DFT results

| Crystal | Case | Functional | Remark | Result |
|---|---|---|---|---|
| hydroxylated (101) face of α-cristobalite SiO2 with 4.9 OH nm⁻² present as single silanols | band of the symmetric C-H stretch of CH3 bonded to O (3 modes per cell) at the reacting site after the step O-H* + Hf(OMe)4 → O-Hf(OMe)3* + MeOH, 1.6 nm² cell | DFT (PBEsol) | not checked against measurements; the product may have lower forms; rough, from few k-points | IR intensity per cell summed over both in-plane directions 130 km/mol |
| clean Si(111)-2×2 with adatoms | band of the symmetric Si-H stretch of SiH2 bonded to C and Si (one mode per cell) at the reacting site after the step SiH3CH3(g) → SiH2CH3* + H* (at an adatom and the nearest rest atom (bare Si and bare Si)), 1.5 nm² cell | DFT (PBEsol) | not checked against measurements; the product may have lower forms | surface-normal component of the infrared intensity per cell 5.7 km/mol |